GGA-PBE predicts that LiAlSi (P4/nmm) has a N(E) within ~0.4 eV of E_F of 0.172 states/eV per atom.